{"formula": "gas-phase reaction cyclo[C(CH2CH3)CH2CH2CH2CH] → cyclo[C(CH2)CH2CH2CH2CH] + CH3", "xc": "ωB97M-V//PBE0-D3(BJ)", "reaction enthalpy at 298 K [kJ/mol]": 315.1}
{"formula": "the gas-phase ligand exchange Pt(MeCp)(CH3)3 + BCl3 → Pt(MeCp)(CH3)2Cl + BCl2CH3", "xc": "PBE0-D3(BJ)//ωB97X-D3(BJ)", "remark": "not checked against measurements", "reaction enthalpy at 298 K [kJ/mol]": -16.4}
{"formula": "gas-phase reaction CH3C(CH2)NCH2 → CH2CCH2 + CH2NH", "xc": "PBE0-D3(BJ)", "remark": "not checked against measurements", "reaction enthalpy at 298 K [kJ/mol]": 156.1, "reaction entropy at 298 K and 1 bar [J/(mol K)]": 154}
{"formula": "gas-phase reaction Co(iPr-amd)2 → Co(iPr-amd) + iPr-amd", "case": "iPr-amd: N,N'-diisopropylacetamidinate", "xc": "r2SCAN+rVV10//PBE0-D3(BJ)", "remark": "not checked against measurements", "reaction enthalpy at 298 K [kJ/mol]": 399.8}
{"formula": "gas-phase reaction Y(EtCp)3 + H2O → Y(EtCp)2(OH) + EtCpH", "xc": "ωB97M(2)//PBE0-D3(BJ)", "remark": "not checked against measurements", "reaction enthalpy at 298 K [kJ/mol]": 21.2}
{"formula": "the gas-phase reaction MoH6 + H2O → MoH5(OH) + H2", "xc": "r2SCAN-D4//PBE0-D3(BJ)", "remark": "not checked against measurements", "reaction enthalpy at 298 K [kJ/mol]": -160.7}
{"formula": "the gas-phase reaction WCl5 + Si(OH)(CH3)(OSiH3)2 → W(OSi(CH3)(OSiH3)2)Cl4 + HCl", "case": "second reactant: a molecular model of a silanol beside a methyl; surface modeled: a low-k organosilicate", "xc": "r2SCAN-D4//ωB97X-D3(BJ)", "remark": "not checked against measurements; strong spin-orbit coupling is left out", "reaction enthalpy at 298 K [kJ/mol]": -50.4}
{"formula": "metathesis reaction AlF3 + Si2H6 → AlHF2 + SiH3SiH2F in the gas phase", "xc": "ωB97M-V//ωB97X-D3(BJ)", "remark": "not checked against measurements", "reaction enthalpy at 298 K [kJ/mol]": 45.6, "Gibbs energy of reaction at 100 °C and 1 bar [kJ/mol]": 36.9, "Gibbs energy of reaction at 200 °C and 1 bar [kJ/mol]": 34.7, "Gibbs energy of reaction at 300 °C and 1 bar [kJ/mol]": 32.6, "Gibbs energy of reaction at 400 °C and 1 bar [kJ/mol]": 30.5}
{"formula": "gas-phase reaction In(nPr)3 → InH(nPr)2 + propene", "xc": "ωB97M(2)//PBE0-D3(BJ)", "remark": "not checked against measurements", "reaction enthalpy at 298 K [kJ/mol]": 93.7}
{"formula": "gas-phase reaction Ti(NMe2)3(NiPr2) → TiH(NMe2)3 + iPrN=CMe2", "xc": "PBE0-D3(BJ)", "remark": "not checked against measurements", "reaction enthalpy at 298 K [kJ/mol]": 170.7, "reaction entropy at 298 K and 1 bar [J/(mol K)]": 205}
{"formula": "gas-phase reaction Al(CH3CH(CH2)CH3)2F → Al(CH3CH(CH2)CH3)2 + F", "xc": "r2SCAN+rVV10//PBE0-D3(BJ)", "remark": "not checked against measurements", "reaction enthalpy at 298 K [kJ/mol]": 662.0}
{"formula": "gas-phase reaction Al(CH3CH(CH2)CH3)2(Me-amd) → Al(CH3CH(CH2)CH3)2 + Me-amd", "case": "Me-amd: N,N'-dimethylacetamidinate", "xc": "optB88-vdW//PBE0-D3(BJ)", "remark": "not checked against measurements", "reaction enthalpy at 298 K [kJ/mol]": 474.7}
{"formula": "the gas-phase reaction Al(CH2CHCH2)(N(CH3)2)2 → Al(CH2CHCH)(N(CH3)2) + HN(CH3)2", "xc": "ωB97M(2)//PBE0-D3(BJ)", "remark": "not checked against measurements", "reaction enthalpy at 298 K [kJ/mol]": 162.5}
{"formula": "gas-phase reaction SiI3CH3 → SiI2CH3 + I", "xc": "optB88-vdW//PBE0-D3(BJ)", "reaction enthalpy at 298 K [kJ/mol]": 274.3}
{"formula": "gas-phase reaction CH3Cl → CH3 + Cl", "xc": "rev-vdW-DF2//PBE0-D3(BJ)", "reaction enthalpy at 298 K [kJ/mol]": 356.5}
{"formula": "gas-phase reaction SiCl(CH3)3 + SiH3OH → Si(CH3)3(OSiH3) + HCl", "case": "second reactant: a molecular model of a lone silanol, in its smallest model; surface modeled: silica", "xc": "PW6B95-D3(BJ)//ωB97X-D3(BJ)", "remark": "not checked against measurements", "reaction enthalpy at 298 K [kJ/mol]": -11.6}
{"formula": "gas-phase reaction WCl5 + SiH(NH2)3 → WHCl4 + SiCl(NH2)3", "case": "second reactant: a molecular model of a hydride on nitride; surface modeled: silicon nitride", "xc": "PBE0-D3(BJ)//ωB97X-D3(BJ)", "remark": "not checked against measurements; strong spin-orbit coupling is left out", "reaction enthalpy at 298 K [kJ/mol]": -31.4}
{"formula": "gas-phase reaction MoOF → MoO + F", "xc": "r2SCAN-D4//PBE0-D3(BJ)", "reaction enthalpy at 298 K [kJ/mol]": 586.5}
{"formula": "the gas-phase ligand exchange PtF6 + Si2H6 → PtHF5 + SiH3SiH2F", "xc": "CCSD(T)//ωB97X-D3(BJ)", "remark": "not checked against measurements; a large T1 diagnostic; a species has a lower, rearranged form; strong spin-orbit coupling is left out", "reaction enthalpy at 298 K [kJ/mol]": -206.8}
{"formula": "gas-phase reaction AlH2(CH3) → AlH(CH3) + H", "xc": "r2SCAN+rVV10//PBE0-D3(BJ)", "remark": "not checked against measurements", "reaction enthalpy at 298 K [kJ/mol]": 337.7}
{"formula": "the gas-phase reaction Al(C2H5)2(EtCp) → Al(EtCp) + CH3CH2CH2CH3", "xc": "ωB97M(2)//PBE0-D3(BJ)", "remark": "not checked against measurements", "reaction enthalpy at 298 K [kJ/mol]": 9.8}
{"formula": "gas-phase reaction GeCl3(NHiPr) → GeHCl3 + HN=CMe2", "xc": "ωB97M(2)//PBE0-D3(BJ)", "remark": "not checked against measurements", "reaction enthalpy at 298 K [kJ/mol]": 105.5}
{"formula": "gas-phase reaction HfCl3(NEt2) → HfHCl3 + EtN=CHMe", "xc": "r2SCAN-D4//PBE0-D3(BJ)", "remark": "not checked against measurements", "reaction enthalpy at 298 K [kJ/mol]": 214.4}
{"formula": "the gas-phase ligand exchange Ir(CH2CHCH2)(CO)3 + BH3 → IrH(CO)3 + BH2CH2CHCH2", "xc": "ωB97M-V//ωB97X-D3(BJ)", "remark": "not checked against measurements", "reaction enthalpy at 298 K [kJ/mol]": -6.9, "Gibbs energy of reaction at 100 °C and 1 bar [kJ/mol]": -24.7, "Gibbs energy of reaction at 200 °C and 1 bar [kJ/mol]": -29.8, "Gibbs energy of reaction at 300 °C and 1 bar [kJ/mol]": -34.9, "Gibbs energy of reaction at 400 °C and 1 bar [kJ/mol]": -40.0}